Computed values

## InGaZnO$_4$ (amorphous), In atom (neighbours O at 2.04, 2.07, 2.08, 2.19 and 2.27 Å; nearest metal Ga at 2.92 Å; 2.31 Å from the defect) at an O vacancy (charge +2; the missing O was bonded to 2 In and 1 Ga; nearest metals In at 2.3 Å, Ga at 2.9 Å, In at 3.0 Å, Ga at 3.7 Å and Ga at 3.8 Å)
r2SCAN meta-GGA results
remark: not checked against measurements; a learned potential made the glass; without the cell's charged background, about 0.2 eV higher per unit of positive charge; with the core hole its sign may differ
initial-state In 1s binding-energy shift (relative to its element's mean in the defect-free film): 0.04 eV
initial-state In 1s binding-energy shift (relative to the same atom without the defect): 0.54 eV

## amorphous In-Zn oxide (In:Zn = 1:1), In atom (bonded to 6 O; 3.50 Å from the defect) at an O vacancy (charge +2; the missing O was bonded to 3 In and 1 Zn; nearest metals In at 2.1 Å, Zn at 2.5 Å, In at 2.6 Å, In at 2.6 Å and In at 3.5 Å)
r2SCAN meta-GGA results
remark: not checked against measurements; a learned potential made the glass; includes a lasting rearrangement of the glass; without the cell's charged background, about 0.2 eV higher per unit of positive charge; with the core hole its sign may differ
initial-state In 1s binding-energy shift (relative to its element's mean in the defect-free film): -0.53 eV
initial-state In 1s binding-energy shift (relative to the same atom without the defect): -0.43 eV

## a-InZnO (In:Zn = 2:1), In atom (bonded to 6 O; 3.84 Å from the defect) at interstitial H (charge -1; as a hydroxyl; nearest metals In at 2.3 Å, Zn at 2.3 Å, In at 2.4 Å, In at 2.5 Å and In at 2.9 Å)
r2SCAN meta-GGA results
remark: not checked against measurements; a learned potential made the glass; it may ionize in a larger cell; metals trap two of the electrons, and in HSE06 such forms are almost never as stable as charge +1; includes a lasting rearrangement of the glass; without the cell's charged background, about 0.2 eV higher per unit of positive charge; with the core hole its sign may differ
initial-state In 1s binding-energy shift (relative to its element's mean in the defect-free film): 0.07 eV
initial-state In 1s binding-energy shift (relative to the same atom without the defect): 0.02 eV

## a-InZnO (In:Zn = 1:3), In atom (bonded to 5 O; 3.23 Å from the defect) at an O vacancy (charge +2; the missing O was bonded to 2 In and 2 Zn; nearest metals In at 2.2 Å, Zn at 2.5 Å, Zn at 2.5 Å, In at 2.7 Å and In at 3.2 Å)
r2SCAN meta-GGA results
remark: not checked against measurements; a learned potential made the glass; without the cell's charged background, about 0.2 eV higher per unit of positive charge; with the core hole its sign may differ
initial-state In 1s binding-energy shift (relative to its element's mean in the defect-free film): 0.08 eV
initial-state In 1s binding-energy shift (relative to the same atom without the defect): 0.11 eV

## amorphous In-Ga-Zn-O (In:Ga:Zn = 3:1:2), In atom (bonded to 5 O; 2.37 Å from the defect) at interstitial H (charge +1; as a hydroxyl; nearest metals In at 2.4 Å, In at 2.6 Å, In at 2.8 Å, In at 2.9 Å and In at 3.4 Å)
r2SCAN meta-GGA results
remark: not checked against measurements; a learned potential made the glass; without the cell's charged background, about 0.2 eV higher per unit of positive charge; with the core hole its sign may differ
initial-state In 1s binding-energy shift (relative to its element's mean in the defect-free film): -0.06 eV
initial-state In 1s binding-energy shift (relative to the same atom without the defect): 0.09 eV

## amorphous In-Ga-Zn-O (In:Ga:Zn = 5:1:3), In atom (bonded to 5 O; 2.44 Å from the defect) at interstitial H (charge -1; as a hydroxyl; nearest metals In at 2.4 Å, In at 2.6 Å, In at 2.6 Å, Ga at 2.7 Å and In at 3.0 Å)
r2SCAN meta-GGA results
remark: not checked against measurements; a learned potential made the glass; the structure isn't a minimum in HSE06; it may ionize in a larger cell; metals trap two of the electrons, and in HSE06 such forms are almost never as stable as charge +1; without the cell's charged background, about 0.2 eV higher per unit of positive charge; with the core hole its sign may differ
initial-state In 1s binding-energy shift (relative to its element's mean in the defect-free film): -0.07 eV
initial-state In 1s binding-energy shift (relative to the same atom without the defect): 0.25 eV

## amorphous In-Ga-Zn-O (In:Ga:Zn = 1:3:2), In atom (with a share of the trapped electrons; neighbours O at 2.07, 2.18, 2.26 and 2.29 Å; nearest metal Ga at 2.70 Å; 1.71 Å from the defect) at an O vacancy (charge 0; the missing O was bonded to 2 In and 1 Ga; nearest metals Ga at 1.6 Å, In at 1.7 Å, In at 2.2 Å, Zn at 2.7 Å and Ga at 2.7 Å)
r2SCAN meta-GGA results
remark: not checked against measurements; a learned potential made the glass; with the core hole its sign may differ
initial-state In 1s binding-energy shift (relative to its element's mean in the defect-free film): 0.56 eV
initial-state In 1s binding-energy shift (relative to the same atom without the defect): 0.16 eV

## a-InZnO (In:Zn = 5:1), In atom (bonded to 5 O; to 6 O without the defect; 2.44 Å from the defect) at interstitial H (charge -1; as a hydroxyl; nearest metals In at 2.4 Å, In at 2.7 Å, In at 2.7 Å, In at 2.7 Å and In at 2.8 Å)
r2SCAN meta-GGA results
remark: not checked against measurements; a learned potential made the glass; it may ionize in a larger cell; metals trap two of the electrons, and in HSE06 such forms are almost never as stable as charge +1; without the cell's charged background, about 0.2 eV higher per unit of positive charge; with the core hole its sign may differ
initial-state In 1s binding-energy shift (relative to its element's mean in the defect-free film): 0.35 eV
initial-state In 1s binding-energy shift (relative to the same atom without the defect): 0.24 eV

## amorphous In-Ga-Zn-O (In:Ga:Zn = 4:1:1), In atom (bonded to 5 O; to 6 O without the defect; 2.82 Å from the defect) at interstitial H (charge -1; as a hydroxyl; nearest metals In at 2.6 Å, In at 2.6 Å, Zn at 2.7 Å, In at 2.8 Å and In at 2.8 Å)
r2SCAN meta-GGA results
remark: not checked against measurements; a learned potential made the glass; metals trap two of the electrons, and in HSE06 such forms are almost never as stable as charge +1; without the cell's charged background, about 0.2 eV higher per unit of positive charge; with the core hole its sign may differ
initial-state In 1s binding-energy shift (relative to its element's mean in the defect-free film): 0.47 eV
initial-state In 1s binding-energy shift (relative to the same atom without the defect): 0.62 eV

## amorphous In-Ga-Zn-O (In:Ga:Zn = 2:1:2), In atom (with a share of the trapped electrons; neighbours O at 2.15, 2.18, 2.19, 2.24 and 2.41 Å; nearest metal Ga at 2.73 Å; 1.94 Å from the defect) at an O vacancy (charge 0; the missing O was bonded to 1 In and 2 Ga; nearest metals Ga at 1.2 Å, In at 1.9 Å, Ga at 2.1 Å, Ga at 3.3 Å and Zn at 3.4 Å)
r2SCAN meta-GGA results
remark: not checked against measurements; a learned potential made the glass; it may ionize in a larger cell; with the core hole its sign may differ
initial-state In 1s binding-energy shift (relative to its element's mean in the defect-free film): -0.09 eV
initial-state In 1s binding-energy shift (relative to the same atom without the defect): 0.30 eV

## amorphous In2O3, In atom (bonded to 6 O; 3.51 Å from the defect) at an O vacancy holding two H (charge 0; as two H on metals; the missing O was bonded to 4 In; nearest metals In at 2.0 Å, In at 2.1 Å, In at 2.9 Å, In at 3.2 Å and In at 3.6 Å)
r2SCAN meta-GGA results
remark: not checked against measurements; a learned potential made the glass; the structure isn't a minimum in HSE06; with the core hole its sign may differ
initial-state In 1s binding-energy shift (relative to its element's mean in the defect-free film): 0.07 eV
initial-state In 1s binding-energy shift (relative to the same atom without the defect): 0.07 eV

## amorphous In-Ga-Zn-O (In:Ga:Zn = 1:1:2), In atom (bonded to 6 O; to 5 O without the defect; 3.84 Å from the defect) at an O vacancy (charge +2; the missing O was bonded to 3 In and 1 Zn; nearest metals In at 2.1 Å, In at 2.2 Å, Zn at 2.4 Å, In at 2.8 Å and Zn at 3.5 Å)
r2SCAN meta-GGA results
remark: not checked against measurements; a learned potential made the glass; includes a lasting rearrangement of the glass; without the cell's charged background, about 0.2 eV higher per unit of positive charge; with the core hole its sign may differ
initial-state In 1s binding-energy shift (relative to its element's mean in the defect-free film): 0.26 eV
initial-state In 1s binding-energy shift (relative to the same atom without the defect): -0.16 eV

## amorphous In-Ga-Zn-O (In:Ga:Zn = 3:1:1), In atom (bonded to 5 O; to 6 O without the defect; 2.63 Å from the defect) at an O vacancy (charge +2; the missing O was bonded to 3 In; nearest metals In at 2.6 Å, In at 2.6 Å, In at 2.7 Å, In at 3.1 Å and In at 3.5 Å)
r2SCAN meta-GGA results
remark: not checked against measurements; a learned potential made the glass; without the cell's charged background, about 0.2 eV higher per unit of positive charge; with the core hole its sign may differ
initial-state In 1s binding-energy shift (relative to its element's mean in the defect-free film): 0.34 eV
initial-state In 1s binding-energy shift (relative to the same atom without the defect): 0.30 eV

## a-InGaO (In:Ga = 3:1), In atom (bonded to 6 O; 2.71 Å from the defect) at an O vacancy holding one H (charge -1; as H on metal; the missing O was bonded to 1 In and 2 Ga; nearest metals Ga at 1.7 Å, Ga at 1.9 Å, In at 2.0 Å, In at 3.2 Å and Ga at 3.2 Å)
r2SCAN meta-GGA results
remark: not checked against measurements; a learned potential made the glass; it may ionize in a larger cell; metals trap two of the electrons, and in HSE06 such forms are almost never as stable as charge +1; without the cell's charged background, about 0.2 eV higher per unit of positive charge; with the core hole its sign may differ
initial-state In 1s binding-energy shift (relative to its element's mean in the defect-free film): -0.02 eV
initial-state In 1s binding-energy shift (relative to the same atom without the defect): 0.00 eV

## a-InGaO (In:Ga = 1:1), In atom (neighbours O at 2.10, 2.12, 2.18, 2.19, 2.24 and 2.28 Å; nearest metal Ga at 3.21 Å), melt-quench model no. 1, without defects
r2SCAN meta-GGA results
remark: not checked against measurements; a learned potential made the glass
initial-state In 1s binding-energy shift (relative to its element's mean in the defect-free film): -0.28 eV

## amorphous In-Ga-Zn oxide (In:Ga:Zn = 2:2:1), In atom (neighbours O at 2.11, 2.12, 2.14, 2.17 and 2.18 Å; nearest metal Zn at 3.13 Å; 3.02 Å from the defect) at interstitial H (charge +1; as a hydroxyl; nearest metals In at 2.5 Å, In at 2.7 Å, In at 2.7 Å, In at 2.7 Å and Zn at 2.7 Å)
r2SCAN meta-GGA results
remark: not checked against measurements; a learned potential made the glass; includes a lasting rearrangement of the glass; without the cell's charged background, about 0.2 eV higher per unit of positive charge; with the core hole its sign may differ
initial-state In 1s binding-energy shift (relative to its element's mean in the defect-free film): 0.16 eV
initial-state In 1s binding-energy shift (relative to the same atom without the defect): 0.41 eV